Calculated properties

NbCl₅(a) + Si(a) → NbCl₄(a) + SiCl(a) on NbSi₂(101̄2) (Si-terminated) | rev-vdW-DF2 (remark: the saddle has no imaginary mode on a rigid slab) | Nb-Cl distance in the transition state (breaking bond): 2.63 Å | Cl-Si distance in the transition state (forming bond): 2.56 Å | net Bader charge on the adsorbate in the transition state: -1.35 e | zero-point correction to the forward barrier: 0.00 eV